Simulation summary

(001) orthorhombic PdRu₅Zr₆ surface in Immm, orthorhombic, 6.9 Å thick; PET-MAD-S 1.6 (machine-learned potential); specific surface energy: 2.34 J/m²
triclinic RhLa₂CaS₅O in P1, triclinic; PBEsol+DMFT; largest screened d-shell local moment in the paramagnetic phase: 0.000 Bohr magnetons; largest instantaneous d-electron local moment: 1.177 Bohr magnetons; quasiparticle mass renormalization: 1.027
tetragonal Nb₅As₄ in I4/m, tetragonal, substitutional Ti on the Nb site (Ti(Nb)) (12-fold site), 1 out of 15; PBEsol; D(E) averaged from about 0.4 eV below to about 0.4 eV above E_F: 0.453 states/eV per atom
monoclinic Ag₆YMg₅ in P2/m, monoclinic, substitutional In on the Mg site (In(Mg)) (site 1 of 3), doped with 10% indium; r2SCAN; D(E) averaged from about 0.4 eV below to about 0.4 eV above E_F: 0.317 states/eV per atom
MgIn2SnO6 in R3, neutral Xe interstitial, 40-atom cell; HSE06; calculated widest DOS gap near the Fermi level E_F: 2.958 eV; calculated occupied-unoccupied gap: 2.958 eV
monoclinic AlZnCa₆ in C2/m, monoclinic, neutral Ca-on-Zn antisite (Ca(Zn)), 32-atom supercell, elemental reference states; PET-OMAD-S (machine-learned potential); formation enthalpy: 0.56 eV
orthorhombic MoVN₂ in Pmm2, orthorhombic; LDA; D(E) averaged from about 0.4 eV below to about 0.4 eV above E_F: 0.460 states/eV per atom
triclinic Cu₂Au₁₃ in P1̄, triclinic; HSE06 (remark: doubtful); D(E) averaged from about 0.4 eV below to about 0.4 eV above E_F: 0.210 states/eV per atom
(010) orthorhombic Au₄Ba₃ surface in Immm, orthorhombic, 11.7 Å thick; HSE06 (remark: doubtful: it includes the strain energy of another functional's geometry); specific surface energy: 0.52 J/m²
Bi2Te3 in R3m, sheet, 1 layer; r2SCAN+D4 (remark: doubtful); hole effective mass (harmonic mean over directions): 0.505 m₀
(100) tetragonal Cu₂YSi₂ surface in I4/mmm, tetragonal, 3.9 Å thick; r2SCAN; specific surface energy: 1.70 J/m²
trigonal TcCoCl₆ in P3̄1m, trigonal, neutral Tc self-interstitial (Tcᵢ), 24-atom supercell, elemental reference states; r2SCAN+rVV10 (remark: doubtful); formation enthalpy: 1.11 eV
U2N3 in P-3m1, (0001) surface, 11.3 Å film; LDA; vacuum work function: 4.22 eV
rhombohedral Ga₄Pd₃Pt in R3, rhombohedral, neutral Pd-on-Pt antisite (Pd(Pt)), 32-atom supercell, elemental reference states; optPBE-vdW (remark: doubtful: it includes the strain energy of another functional's geometry); formation enthalpy: 0.03 eV
(112̄0) rhombohedral LaCaAsSe surface in R3m, rhombohedral, 6.4 Å thick; SevenNet-l3i5 (machine-learned potential); specific surface energy: 0.92 J/m²
monoclinic MgLiKO₂ in C2/m, monoclinic, neutral Li-on-K antisite (Li(K)), 30-atom supercell, elemental reference states; HSE06 (remark: doubtful: it includes the strain energy of another functional's geometry); formation enthalpy: -0.31 eV